Calculated properties

Q: What does DFT-r2SCAN give for LaAgAl$_2$Si in I4mm?
A: The ΔH$_f$ is -0.49 eV atom⁻¹.

Q: What does DFT-r2SCAN give for Ca$_2$MgSn$_2$ in P4/mbm?
A: The density of states at the Fermi energy including spin-orbit interaction is 0.33 per eV per atom.

Q: What does DFT-r2SCAN give for LiCd$_3$ in P6$_3$/mmc?
A: The optical reflectivity R at 450 nm is 78 %, the optical reflectivity R at 550 nm is 83 %, the optical reflectivity R at 633 nm is 84 % and the optical reflectivity R at 650 nm is 84 %.

Q: What does DFT-r2SCAN give for Ca$_2$AuO$_2$Cl in R-3m?
A: The calculated bandgap is 3.33 eV.

Task: estimate the DFT-r2SCAN result for RhPt$_2$Zn in Cmmm.
Answer: elastic constant C$_{44}$ 137 GPa, elastic constant C$_{55}$ 78.7 GPa and elastic constant C$_{66}$ 120 GPa

Q: What does r2SCAN + SOC give for Cs$_2$FeCrS$_4$ in Fddd?
A: The magnetic anisotropy constant K is 0.013 MJ/m³ and the magnetic anisotropy energy (MAE) is 0.0092 meV per magnetic atom.

Task: estimate the DFT-r2SCAN result for K2PbZr3O8 in R3m.
Answer: first-neighbor distance r(Zr–O) 2.04 Å, first-neighbor distance r(Pb–O) 2.24 Å and first-neighbor distance r(K–O) 2.57 Å

Task: estimate the r2SCAN+rVV10 result for Tl2CuBr4 in P4/mmm.
Answer: m$_e$* (∥ ab) 4.8 mₑ

Task: estimate the DFT-r2SCAN result for Sr₃PuN₄ in Fmm2.
Answer: convex hull distance ΔE$_{hull}$ 3 meV/atom, cohesive energy 4.51 eV atom⁻¹, volumetric mass density 6.68 g/cm^3 and E$_{form}$ (SOC) -1.086 eV atom⁻¹

Q: What does DFT-r2SCAN give for TaRhZn in P63/mmc?
A: The zz component of the Ta electric-field-gradient tensor in its principal axis system is 5.65 ×10²¹ V/m², the quadrupole asymmetry parameter for tantalum is 0.00, the magnitude of the Ta quadrupole coupling constant is 433 MHz, the highest zero-field quadrupole resonance frequency of the Ta nuclei is 92.8 MHz, the zz component of the Rh electric-field-gradient tensor in its principal axis system is 4.22 ×10²¹ V/m² and the quadrupole asymmetry parameter for rhodium is 0.00.

Task: estimate the DFT-r2SCAN result for SrNiF$_6$ in R-3.
Answer: non-SOC r2SCAN band gap 2.41 eV

Task: estimate the DFT-r2SCAN result for Fe4Pd5 in I4/mmm.
Answer: volumetric mass density 10 g/cm^3

Q: What does r2SCAN+rVV10 give for BaSr$_2$GeO in P4/mmm?
A: The first-neighbor distance r(Sr–O) is 2.54 Å, the first-neighbor distance r(Ba–O) is 2.63 Å and the first-neighbor distance r(Ba–Ge) is 3.59 Å.

Task: estimate the DFT-r2SCAN result for KLiO in Pnma.
Answer: electron effective mass along the c axis 0.39 mₑ, electron effective mass along the a axis 0.52 mₑ and m$_e$*[010] 0.59 mₑ

Task: estimate the DFT-HSE06 result for Ba$_3$AgFe$_2$O$_9$ in P-3m1.
Answer: calculated bandgap 0.00 eV

Q: What does DFT-r2SCAN give for MnRh$_2$Pt in I-4m2?
A: The mean atomic volume is 14.2 Å^3/atom.

Task: estimate the DFT-r2SCAN result for DyPd₂Ga in Pnma.
Answer: optical dielectric constant (real part, 633 nm) -2.6 and ε″(633 nm) 20

Q: What does r2SCAN+U shifted to the HSE06 gap give for LiCrW$_2$O$_8$ in C2/c?
A: The direct absorption onset at α = 1 μm⁻¹ is 4.05 eV, the calculated offset of the absorption onset above the band gap is 0.25 eV, the direct absorption onset at α = 10 μm⁻¹ is 4.56 eV, the direct optical absorption coefficient α at λ = 589 nm is 0.00 per μm and the ideal solar cell efficiency for a 0.5 μm thick absorber with direct absorption only is 0.0 %.

Task: estimate the DFT-r2SCAN result for TaMnFeSn in F-43m.
Answer: volume dependence of the magnetic moment, ∂ln m/∂ln V 1.61 and modulus of hydrostatic compression 144 GPa

Task: estimate the r2SCAN+rVV10 result for K3PaPu2Se6 in C2/m.
Answer: average Bader volume of K 21.5 Å³, average Bader volume of Pa 21.9 Å³, average Bader volume of Pu 22.7 Å³ and average Bader volume of Se 38.2 Å³

Task: estimate the DFT-r2SCAN result for Au$_5$In$_2$ in C2/m.
Answer: zz component of the In electric-field-gradient tensor in its principal axis system 9.71 ×10²¹ V/m², quadrupole asymmetry parameter for indium 0.89, magnitude of the In quadrupole coupling constant 181 MHz and highest zero-field quadrupole resonance frequency of the In nuclei 28.2 MHz

Q: What does DFT-r2SCAN give for Na$_3$Cu$_3$P$_2$ in R-3m?
A: The valence-band hole effective mass within the ab plane is 0.49 mₑ and the c-axis hole effective mass is 2.1 mₑ.

Task: estimate the DFT-r2SCAN result for TaNbRhCu in Pmmm.
Answer: volume-normalized absorption cross section of a small nanosphere in water (400–700 nm) 15 μm²/μm³ and volume-normalized absorption cross section of a small nanosphere in water (700–1350 nm) 3.5 μm²/μm³

Task: estimate the DFT-r2SCAN result for ScMoSi in Pnma.
Answer: ΔH$_f$ -0.66 eV atom⁻¹